First-principles data

formula	symmetry	system	method	energy of the highest-frequency phonon mode [meV]
Sc₃Sb₂Te	Immm	-	PBEsol+SOC	28
chalcopyrite magnesium silicon arsenide	-	electrons in the conduction band	PBEsol on HSE06 bands	51